| Formula | Space group | System | Functional | Result |
|---|---|---|---|---|
| hafnium tantalum carbide Hf3Ta2C5 | Immm | - | r2SCAN | crystallographic density D_x 13.41 g/cm³; E_hull (compound itself excluded from the hull) 11 meV per atom; cohesive energy (E_coh) 8.26 eV/atom; N(E_F) 0.23 per eV per atom |
| Co2(TeO3)Cl2 | P21/m | - | r²SCAN+U+rVV10 | crystallographic density D_x 4.59 g/cm³; E_hull (compound itself excluded from the hull) -4 meV per atom |
| Mg2AuGa8 intermetallic | P4/mmm | (103) face | r2SCAN | work function 4.15 eV |
| Te3SeO8 | P-1 | - | HSE06+D3 | net magnetic moment μ 0.00 Bohr magnetons per atom |